LaTeO3F in P-1; GGA-PBEsol; bulk modulus K: 28 GPa
LaInAlSn in Pmmm; GGA-PBEsol; bulk modulus K: 64 GPa
TaMo7 in Im-3m; MACE-MPA-0 (machine-learned potential); bulk modulus K: 304 GPa
Sc3Ru2Tl in P4/mmm; GGA-PBEsol; bulk modulus K: 113 GPa
BaAuInGa$_2$ in Imm2, #44; GGA-PBEsol; bulk modulus K: 60 GPa
ScTaAg8 in P4/m; HSE; bulk modulus K: 108 GPa
K$_2$MgCdAs$_2$ in P-4m2, #115; GGA-PBEsol; bulk modulus K: 29 GPa
Rb$_2$ZnCl$_2$Br$_2$ in I4/mmm, #139; HISS; bulk modulus K: 18 GPa
K$_3$La$_3$S$_3$Te$_2$Se in Cm, #8; GGA-PBEsol; bulk modulus K: 34 GPa
Rb$_2$ZnGeTe$_4$ in I-42m, #121; LDA; bulk modulus K: 24 GPa
LiZnAsO$_4$ in I-4, #82; GGA-PBEsol; bulk modulus K: 58 GPa
Sr$_5$Ca$_3$N$_4$Se in Cm, #8; PET-OMat-S (machine-learned potential); bulk modulus K: 40 GPa
In$_2$SrF$_4$ in I4/mmm, #139; vdW-DF-cx; bulk modulus K: 29 GPa
CaLaGa4 in Imm2; GGA-PBEsol; bulk modulus K: 62 GPa
Ta$_5$Mo in Cmmm, #65; HSE; bulk modulus K: 213 GPa
barium aluminum tantalate (Ba$_2$AlTaO$_6$) in Fm-3m, #225; MACE-MPA-0+D3(BJ) (machine-learned potential); bulk modulus K: 170 GPa
Na2HgSnSeS3 in P1; SevenNet-0 (machine-learned potential); bulk modulus K: 26 GPa
VWCr$_2$ in Fm-3m, #225; r²SCAN; bulk modulus K: 272 GPa
CuGeBi in P3m1; GGA-PBEsol; bulk modulus K: 56 GPa
ZnGeSe3 in R-3; MACE-MPA-0 (machine-learned potential); bulk modulus K: 27 GPa
MgCd$_2$ZnS$_4$ in Pm, #6; PBE0-1/3; bulk modulus K: 65 GPa
Hf$_4$NiCu in P4/mmm, #123; SevenNet-0 (machine-learned potential); bulk modulus K: 121 GPa
MgZnGeSe$_2$S$_2$ in C2, #5; r²SCAN; bulk modulus K: 41 GPa
Ta$_3$W$_5$ in Im-3m, #229; PET-OMat-S (machine-learned potential); bulk modulus K: 253 GPa